Simulation summary

- 4H-SiC (space group P63mc), N on C's site next to S on C's site, 4H polytype, charge 0, spin 1/2, on the hexagonal site of C and the quasi-cubic site of C, about Cs symmetry, nucleus: C with 4 Si at 1.84 to 1.89 Å, 1.84 Å from the atom with the most spin: HSE06 hybrid DFT (remark: probably depends on the cell's size; rough, as it's sensitive to the k-mesh) principal ¹³C hyperfine value (smallest in size) 45.1 MHz, principal ¹³C hyperfine value (middle in size) 45.6 MHz, principal ¹³C hyperfine value (largest in size) 48.9 MHz, core-polarization part of the isotropic ¹³C hyperfine coupling 0.61 MHz
- cubic diamond (carbon), Be<sub>C</sub>-Mg<sub>C</sub> pair, charge -1, spin 1/2, about Cs symmetry, nucleus: C with 4 C at 1.53 to 1.55 Å, 2.38 Å from the atom with the most spin, mean of 2 alike: HSE06 hybrid DFT principal ¹³C hyperfine value (smallest in size) 22.4 MHz, principal ¹³C hyperfine value (middle in size) 22.7 MHz, principal ¹³C hyperfine value (largest in size) 36.7 MHz, core-polarization part of the isotropic ¹³C hyperfine coupling -4.47 MHz